vdW-DF2 gives the Co2Mn(001) surface (No. 63) (5.8 Å thick film) (remark: doubtful: it includes the strain energy of another functional's geometry) a γ_surf of 1.99 J m⁻².

vdW-DF3-opt1 gives the AgAu3Sn3(10-11) surface (No. 148) (12.9 Å thick film) (remark: doubtful: it includes the strain energy of another functional's geometry) a γ_surf of 0.69 J m⁻².

EAM (force field) predicts that the (110) surface of Fe2PtPd (P4/mmm) (9.5 Å film) has a γ_surf of 2.18 J m⁻².

hybrid DFT (HSE06) gives the (010) surface of Fe3CoNi6 (P21/m) (4.0 Å film) (remark: doubtful: it includes the strain energy of another functional's geometry) a γ_surf of 1.87 J m⁻².

hybrid DFT (HSE06) predicts that the (11-20) surface of Zr2Ni3Sn2 (R3m) (8.7 Å film) (remark: doubtful: it includes the strain energy of another functional's geometry) has a γ_surf of 1.82 J m⁻².

DFT (r2SCAN) predicts that the GeTaTi(001) surface (No. 139) (21.2 Å thick film) has a γ_surf of 1.52 J m⁻².

DFT-PBEsol gives the AuBi4Pd2(10-11) surface (No. 166) (3.9 Å thick film) a γ_surf of 0.42 J m⁻².

DFT (r2SCAN) predicts that the (10-10) surface of cobaltous oxide (CoO) (No. 186) (4.7 Å thick film) (remark: not the ground state; doubtful: it includes the strain energy of another functional's geometry) has a γ_surf of 0.14 J m⁻².